Computed values

At the r2SCAN meta-GGA level, CuRuO3 (Cmmm, no. 65) shows a maximum magnetic moment on an individual atom of 1.12 Bohr magnetons, a volume magnetization μ_0M of 0.00 T, an absolute spin polarisation at the Fermi level of 0.00 % and a ferromagnetic stabilization energy relative to the lowest competing magnetic order of -46 meV per magnetic atom.
According to r2SCAN meta-GGA, YTh3Cr8Al6C6 (Cm, no. 8) has a maximum magnetic moment on an individual atom of 1.86 Bohr magnetons, a volume magnetization μ_0M of 0.00 T, an absolute spin polarisation at the Fermi level of 10 % and a ferromagnetic stabilization energy relative to the lowest competing magnetic order of -128 meV per magnetic atom.
At the r2SCAN meta-GGA level, infinite-layer CaCuO2 shows a density of 4.84 g/cc, an energy relative to competing phases of 8 meV/atom and an E_coh per atom of 4.92 eV/atom.
According to r2SCAN+rVV10, Cr2RuSb6 (I4/mmm, no. 139) (remark: the magnetic order is undecided) has a net magnetic moment μ of 0.04 Bohr magnetons per atom.
According to r2SCAN+rVV10, ScSbS3 (R-3, no. 148) has a formation energy from the elements of -1.17 eV/atom.
At the r2SCAN meta-GGA level, BaWF8 (Pna21, no. 33) shows a calculated smallest direct band-gap energy E_g,dir of 3.91 eV.
At the r2SCAN meta-GGA level, Ba3Ru2P4 (P-1, no. 2) shows a net magnetic moment μ of 0.00 Bohr magnetons per atom.
According to r2SCAN+rVV10, In2UO6 (P321, no. 150) has a K_0 of 156 GPa.
In the lab, TiO2 (phase not stated) shows a band gap of 3.05 eV (at T above 800 K). According to HSE06 hybrid DFT, TiO2 (I-42d, no. 122) has a calculated electronic band gap of 5.14 eV.
According to r2SCAN+rVV10, GeV2S7 (P1, no. 1) has an energy relative to competing phases of 67 meV/atom and an E_coh per atom of 4.24 eV/atom.
At the r2SCAN+rVV10 level, the In8P6S3(010) surface (Imm2, no. 44) shows a surface energy of 0.73 J/m2.
At the r2SCAN meta-GGA level, CrMnFeC (Pna21, no. 33) shows a density of 7.29 g/cc, an energy relative to competing phases of 117 meV/atom, an E_coh per atom of 4.66 eV/atom and a DOS at the Fermi level of 0.45 per eV per atom.
According to r2SCAN+rVV10, Mg3SbP (P21/m, no. 11) has a formation energy from the elements of -0.60 eV/atom.
At the r2SCAN+U level, ZrV2O4 (Fd-3m, no. 227) shows a net magnetic moment μ of 0.00 Bohr magnetons per atom.
According to r2SCAN with spin-orbit coupling in second variation, Mn5Ir3 (P-4m2, no. 115) has a μ_orb of the most magnetic atom (r2SCAN) of 0.021 Bohr magnetons.
According to r2SCAN+rVV10, In2SnO5 (P-1, no. 2) has a volume per atom of 12.3 A^3/atom.
According to r2SCAN+DMFT at 600 K with a fixed double counting, paramagnetic, Nb6Mn6Ge4BSb (P-62m) (double counting: fixed, bands: r2scan, kelvin: 600) has a DMFT spectral gap in the paramagnetic state of 0.0 eV, a maximum persistent local magnetic moment along one axis in the paramagnetic state (DMFT) of 0.93 Bohr magnetons and a largest equal-time local moment along one axis in DMFT of 2.22 Bohr magnetons.
According to r2SCAN+rVV10, Bi2MnHfS6 (C2/m, no. 12) has a net magnetic moment μ of 0.00 Bohr magnetons per atom.
According to the RPA on formation and cohesion (on r2SCAN's orbitals), SrHfAs2 (R-3m, no. 166) (remark: from grey As) has an E_f (RPA) of -1.22 eV/atom.
According to HSE06 hybrid DFT, YPdRuO5 (Pbam, no. 55) has a formation energy from the elements of -1.66 eV/atom.
According to DFT (PBEsol), BaHfAl (Pmmn, no. 59) has a net magnetic moment μ of 0.00 Bohr magnetons per atom.
According to r2SCAN meta-GGA, VCo3Ni4 (I4/mmm, no. 139) has a K_0 of 210 GPa.
At the r2SCAN+rVV10 level, Hf2O3Se (P21/m, no. 11) shows a density of 9.34 g/cc, an energy relative to competing phases of 50 meV/atom and an E_coh per atom of 7.34 eV/atom.
At the r2SCAN meta-GGA level, AgZnAlO3 (P1) shows a formation energy from the elements of -1.96 eV/atom.